Crystal & Symmetry & System & experiment & Functional & Result \\
\hline
trigonal RbHgAlF$_{6}$ & P312 & - & - & r2SCAN meta-GGA & formation energy -2.9 eV per atom \\
SrSe & P63/mmc & on the lattice of SrTe & unstrained SrSe (NaCl structure, Fm-3m): band gap = 3.81 eV (2 K, indirect, X-Gamma) & r2SCAN meta-GGA & theoretical band gap 2.6 eV \\